Calculated properties

Within r2SCAN, Sr$_4$PbSnS$_6$ in C2/m is found to have an E$_{form}$ of -1.82 eV/atom. Within LDA, TaCrIr$_6$ in P4/mmm (remark: doubtful: it includes the strain energy of another functional's geometry) is found to have an E$_{form}$ of -0.40 eV/atom. Within r2SCAN, TaRh in Cmmm is found to have an E$_{form}$ of -0.46 eV/atom. Ta$_2$W$_5$ in C2/m was studied in PBEsol, where its E$_{form}$ equals -0.09 eV/atom. C$_{18}$H$_{19}$Br$_2$FeN$_6$O$_3$S$_2$ in Cc was studied in optPBE-vdW (remark: doubtful), where its E$_{form}$ equals -0.20 eV/atom. Within LDA, AlP$_2$N$_3$ in P-3m1 is found to have an E$_{form}$ of -0.17 eV/atom. Within PBEsol, Ba$_4$NiAsO$_8$ in Cmmm is found to have an E$_{form}$ of -2.20 eV/atom. Ti$_3$Ni$_5$Al$_2$ in P4/mmm was studied in SevenNet-0 (machine-learned potential), where its E$_{form}$ equals -0.53 eV/atom. Within PBEsol, TaMoCo$_3$Al$_3$ in Pmm2 is found to have an E$_{form}$ of -0.17 eV/atom. Ti4V2Ge5 in Ibam was studied in PBEsol, where its E$_{form}$ equals -0.69 eV/atom. Ba2AuN in R3m was studied in MACE-MPA-0 (machine-learned potential), where its E$_{form}$ equals -0.53 eV/atom. Within MS2, Ta$_4$SnC$_2$Se in P-6m2 (remark: doubtful: it includes the strain energy of another functional's geometry) is found to have an E$_{form}$ of -0.46 eV/atom.